Simulation summary

formula, space group, functional, result
Cd2OS, I-42d, hybrid DFT (HSE06), calculated band-gap energy 1.3 eV
Sr2Rh3P3, Immm, DFT (r2SCAN), average volume per atom 18 Å3/atom
In3Ga5O12, Ia-3d, HSE06+D3, ΔH_f -1.9 eV per atom
Ca15CdAl24O52, R3m, DFT (r2SCAN), net magnetic moment μ 0.0 μB per atom
Mn3Co4Si, R-3m, DFT (r2SCAN), largest atomic magnetic moment 3.12 Bohr magnetons; magnetization 1.69 T; unsigned degree of spin polarisation at E_F 100 %; FM stabilisation energy against the most favourable competing order 23 meV per magnetic atom
Ag2ZnGeTe4, I-42m, hybrid DFT (HSE06), calculated band-gap energy 0.3 eV
ordered Cd0.5Zn0.5GeAs2, I-4, "the study of doping limits (r2SCAN+rVV10, against HSE06's band edges)", n-type Fermi-level limit below E_C -0.15 eV; p-type pinning level E_pin − E_VBM -0.11 eV
titanium(IV) carbonate (Ti(CO3)2), P21/c, DD-r2SCANH, energy by which the lowest direct gap exceeds the band gap with the DD-r2SCANH functional 0.15 eV
thallium hexachlorostannate (Tl2SnCl6), Fm-3m, r2SCAN+rVV10, rigidity modulus 12 GPa; Young's modulus (Y) 30 GPa
ScZr5N6, C2/m, DFT (r2SCAN), rigidity modulus 163 GPa; Young's modulus (Y) 404 GPa
Nb5Sb4 (110), I4/m, RPBE, RPBE adsorption energy of H 0.18 eV
NbSeF9, R3, r2SCAN+rVV10, net magnetic moment μ 0.0 μB per atom
Y4HfN5 (001), I4, the study of adsorption in BEEF-vdW (on RPBE's structures), BEEF-vdW error estimate for E_ads(H) 0.21 eV
Cu2ZnSnTeSe3 (01-1), P1, "HSE06, as a correction to r2SCAN+rVV10", "HSE06-calculated ionization energy (IE) 5.25 eV; EA (HSE06, most stable surface) 4.30 eV"
Lu7GaW8O32, C2, r2SCAN+U, ρ 9.65 g/cc; formation energy with respect to competing phases 33 meV/atom
LaIn7Se20, Cm, r2SCAN+rVV10, average volume per atom 28 Å3/atom